{"compound": "intermetallic Ti3Mo2Zn", "space_group": "P-3m1", "method": "r2SCAN meta-GGA", "V/N [Å^3/atom]": 15.5}
{"compound": "RbB2F7", "space_group": "Cm", "method": "r2SCAN+rVV10", "V/N [Å^3/atom]": 13.7}